{"compound": "junction of two C54 TiSi2(001) slabs with an interlayer of 11.9 fluorine atoms per nm²", "system": "layers listed bottom to top, close-packed rows aligned, a < b < c setting", "method": "r²SCAN", "remark": "an idealized interface; a lower structure may exist", "electrons lost per unit area by the F (Bader analysis, negative if gained) [e/nm²]": -10.0}
{"compound": "Ir2Si-terminated MnP-type IrSi(101) / 7.3 F atoms per nm² / Ir2Si-terminated MnP-type IrSi(101) junction", "system": "layers listed bottom-up, with close-packed rows aligned and the two leads in twin orientation", "method": "r²SCAN", "remark": "an idealized interface; a lower structure may exist", "electrons lost per unit area by the F (Bader analysis, negative if gained) [e/nm²]": -6.5}
{"compound": "FeB-type TiSi(010) / 7.7 F atoms nm⁻² / FeB-type TiSi(010)", "system": "bottom-to-top order, close-packed directions parallel", "method": "r²SCAN", "remark": "an idealized interface", "electrons lost per unit area by the F (Bader analysis, negative if gained) [e/nm²]": -6.1}